DFT results

triclinic C<sub>18</sub>H<sub>10</sub>FeN<sub>4</sub> (P-1); r²SCAN with spin–orbit coupling; spin-splitting energy ΔE (VB): 0.00 meV; valence-band spin-splitting strength α<sub>v</sub>: 0.00 eV Å; conduction-electron spin splitting: 0.00 meV; CB spin-splitting coefficient α: 0.00 eV Å
Fr3(B12H12)At (R-3m); r²SCAN with spin–orbit coupling; spin-splitting energy ΔE (VB): 0.00 meV; valence-band spin-splitting strength α<sub>v</sub>: 0.00 eV Å; conduction-electron spin splitting: 0.00 meV; CB spin-splitting coefficient α: 0.00 eV Å
triclinic Ag1 Al1 O8 Si3 (P-1); r²SCAN with spin–orbit coupling; spin-splitting energy ΔE (VB): 0.00 meV; valence-band spin-splitting strength α<sub>v</sub>: 0.00 eV Å; conduction-electron spin splitting: 0.00 meV; CB spin-splitting coefficient α: 0.00 eV Å
orthorhombic Ba5 O1 P2 S1 (Cmc2<sub>1</sub>); r²SCAN with spin–orbit coupling; spin-splitting energy ΔE (VB): 0.00 meV; valence-band spin-splitting strength α<sub>v</sub>: 0.08 eV Å; conduction-electron spin splitting: 0.00 meV
C5H6N3Br (P-1); r²SCAN with spin–orbit coupling; spin-splitting energy ΔE (VB): 0.00 meV; valence-band spin-splitting strength α<sub>v</sub>: 0.00 eV Å; conduction-electron spin splitting: 0.00 meV; CB spin-splitting coefficient α: 0.00 eV Å
orthorhombic Ag2 Ca1 Ge1 Se4 (I222); r²SCAN with spin–orbit coupling; spin-splitting energy ΔE (VB): 0.00 meV; valence-band spin-splitting strength α<sub>v</sub>: 0.11 eV Å; conduction-electron spin splitting: 0.00 meV; CB spin-splitting coefficient α: 0.05 eV Å
Li2TaO3 (Fddd); r²SCAN with spin–orbit coupling; spin-splitting energy ΔE (VB): 0.00 meV; valence-band spin-splitting strength α<sub>v</sub>: 0.00 eV Å; conduction-electron spin splitting: 0.00 meV; CB spin-splitting coefficient α: 0.00 eV Å
BaAu2GeS4 (C2221); r²SCAN with spin–orbit coupling; spin-splitting energy ΔE (VB): 0.00 meV; valence-band spin-splitting strength α<sub>v</sub>: 0.20 eV Å; conduction-electron spin splitting: 7 meV; CB spin-splitting coefficient α: 0.28 eV Å
monoclinic As2 Co1 Ir1 Zr2 (Pm); r²SCAN with spin–orbit coupling; spin-splitting energy ΔE (VB): 0.00 meV; conduction-electron spin splitting: 13 meV; CB spin-splitting coefficient α: 0.14 eV Å
monoclinic Ba1 Li3 Sb2 (C2/m); r²SCAN with spin–orbit coupling; spin-splitting energy ΔE (VB): 0.00 meV; valence-band spin-splitting strength α<sub>v</sub>: 0.00 eV Å; conduction-electron spin splitting: 0.00 meV; CB spin-splitting coefficient α: 0.00 eV Å
Pa(SeO3)2F (C2/c); r²SCAN with spin–orbit coupling; spin-splitting energy ΔE (VB): 0.00 meV; valence-band spin-splitting strength α<sub>v</sub>: 0.00 eV Å; conduction-electron spin splitting: 0.00 meV; CB spin-splitting coefficient α: 0.00 eV Å
triclinic C<sub>11</sub>H<sub>5</sub>N<sub>3</sub>O<sub>4</sub> (P-1); r²SCAN with spin–orbit coupling; spin-splitting energy ΔE (VB): 0.00 meV; valence-band spin-splitting strength α<sub>v</sub>: 0.00 eV Å; conduction-electron spin splitting: 0.00 meV; CB spin-splitting coefficient α: 0.00 eV Å
orthorhombic Br3 K2 Rb1 (Immm); r²SCAN with spin–orbit coupling; spin-splitting energy ΔE (VB): 0.00 meV; valence-band spin-splitting strength α<sub>v</sub>: 0.00 eV Å; conduction-electron spin splitting: 0.00 meV; CB spin-splitting coefficient α: 0.00 eV Å
trigonal Ba7 Mo1 Nb4 O20 (P3m1); r²SCAN with spin–orbit coupling; spin-splitting energy ΔE (VB): 0.00 meV; conduction-electron spin splitting: 2 meV; CB spin-splitting coefficient α: 0.06 eV Å
orthorhombic In3 P1 S3 (Pmn2<sub>1</sub>); r²SCAN with spin–orbit coupling; spin-splitting energy ΔE (VB): 0.00 meV; conduction-electron spin splitting: 0.00 meV
monoclinic C<sub>9</sub>H<sub>11</sub>Cl<sub>3</sub>N<sub>6</sub>Pt (P2<sub>1</sub>/m); r²SCAN with spin–orbit coupling; spin-splitting energy ΔE (VB): 0.00 meV; valence-band spin-splitting strength α<sub>v</sub>: 0.00 eV Å; conduction-electron spin splitting: 0.00 meV; CB spin-splitting coefficient α: 0.00 eV Å
Pt(NH3)2(NO2)2 (C2/m); r²SCAN with spin–orbit coupling; spin-splitting energy ΔE (VB): 0.00 meV; valence-band spin-splitting strength α<sub>v</sub>: 0.00 eV Å; conduction-electron spin splitting: 0.00 meV; CB spin-splitting coefficient α: 0.00 eV Å
C18H13BF2N2O3 (P-1); r²SCAN with spin–orbit coupling; spin-splitting energy ΔE (VB): 0.00 meV; valence-band spin-splitting strength α<sub>v</sub>: 0.00 eV Å; conduction-electron spin splitting: 0.00 meV; CB spin-splitting coefficient α: 0.00 eV Å
cubic F1 O4 Se1 Tl3 (P-43m); r²SCAN with spin–orbit coupling; spin-splitting energy ΔE (VB): 0.00 meV; conduction-electron spin splitting: 0.00 meV
trigonal Cl6 Hg1 Ir1 Tl1 (P312); r²SCAN with spin–orbit coupling; spin-splitting energy ΔE (VB): 460 meV; conduction-electron spin splitting: 220 meV
Rb4Be3O5 (C2/c); r²SCAN with spin–orbit coupling; spin-splitting energy ΔE (VB): 0.00 meV; valence-band spin-splitting strength α<sub>v</sub>: 0.00 eV Å; conduction-electron spin splitting: 0.00 meV; CB spin-splitting coefficient α: 0.00 eV Å
monoclinic B3 K1 O9 Zn4 (P2/c); r²SCAN with spin–orbit coupling; spin-splitting energy ΔE (VB): 0.00 meV; valence-band spin-splitting strength α<sub>v</sub>: 0.00 eV Å; conduction-electron spin splitting: 0.00 meV; CB spin-splitting coefficient α: 0.00 eV Å
Li4GaSbO6 (C2); r²SCAN with spin–orbit coupling; spin-splitting energy ΔE (VB): 2 meV; conduction-electron spin splitting: 0.00 meV
LiTaSiO5 (C2/c); r²SCAN with spin–orbit coupling; spin-splitting energy ΔE (VB): 0.00 meV; valence-band spin-splitting strength α<sub>v</sub>: 0.00 eV Å; conduction-electron spin splitting: 0.00 meV; CB spin-splitting coefficient α: 0.00 eV Å